formula, symmetry, method, remark, θ_D from elastic constants [K]
MgLu2Zn, P4/mmm, vdW-DF2, -, 202.4
Ag1 Al3 Ca1 Ge2 La2, No. 38, PBEsol, -, 325.9
Cd4 S1 Te4 Zn1, No. 160, PBEsol, -, 178.2
gallium orthovanadate, No. 63, PET-OMAD-S (machine-learned potential), -, 527.6
Al1 Pd2 Sr1, No. 59, PBEsol, -, 238.6
Co1 Pt1, No. 51, PET-OMat-S (machine-learned potential), not the ground state, 298.5
Cd4 O8 Si1 Sn1, No. 10, PBEsol, -, 384.3
Hf1 La1 Rh2, No. 123, PBEsol, -, 213.2
Mg3CdO4, P3m1, PBEsol, -, 423.7
Mo1 Ni2 Pt2, No. 12, PBEsol, -, 382.2
In4 P3 Sb1, No. 38, PBEsol, -, 256.2
C2 Na1 O2, No. 12, r²SCAN, -, 359.7
Bi1 Ga2 O8 Ta1, No. 65, PBEsol, -, 492.8
F5 Sr1 Y1, No. 2, PBEsol, -, 341.7
La2 O5 Sr1 Zn1, No. 140, PBEsol, -, 374.8
Nb5 Ta1, No. 65, r²SCAN, -, 248.8
S1 Se3 Sr6 Te2, No. 12, PET-OMAD-S+D3(BJ) (machine-learned potential), -, 253.0
Ba1 O3 Pd1, No. 12, PBEsol, -, 296.0
In4P3As, P3m1, PBEsol, -, 275.6
Hg3 Mg1 Se1 Te3, No. 38, PET-OMat-S (machine-learned potential), -, 143.7
Ag1 Au4 In1, No. 12, PBEsol, -, 144.4
As4 Be1 Ca1 Si2, No. 82, PBEsol, -, 175.2
HfTiMnIr, P4mm, PBEsol, -, 353.9
N1 Sc2, No. 166, PET-OMat-S (machine-learned potential), -, 465.8
MoNi4, R-3m, PBEsol, -, 412.0
Al1 B2 Ga1 In2 Sb6, No. 1, PET-OMat-S (machine-learned potential), -, 252.6
Ba1 In2 Se4, No. 97, PBEsol, -, 184.8
Ru3 W1, No. 123, PBEsol, -, 466.2
AuGaSe2, P42/m, PBEsol, -, 102.9
Cu2 Se3 Si1, No. 44, PBEsol, -, 290.1
Cd1 Cu2 S2 Si1 Te2, No. 42, PBEsol, -, 250.1
In2 Rh1, No. 123, PBEsol, -, 282.3